Simulation summary

Task: estimate the HSE06 hybrid DFT result for a Zr dopant on a C site in 4H-SiC in P6$_3$mc (4H, C k site, +2 charge state, off-center Zr) (remark: from a small supercell, whose images affect the defect strongly).
Answer: Zr–Si distance for the 3rd nearest Si atom among the neighbors of Zr and of its initial site 2.49 angstrom, stretching constant k(Zr–Si) for the 3rd nearest Si among atoms neighboring Zr or its starting site 12.6 eV/Å², distance r(Zr–Si) to the 4th nearest Si (counting atoms neighbouring Zr or its site before relaxation) 2.63 angstrom and radial force constant for the 4th shortest Zr–Si contact (counting Si atoms neighbouring Zr or its unrelaxed site) 7.6 eV/Å²